r2SCAN, harmonic run on ScPt₂In₂ (space group P6₃/mmc, no. 194), element: Sc finished: 1D u_rms(Sc) at 298 K (r2SCAN) = 0.116 angstrom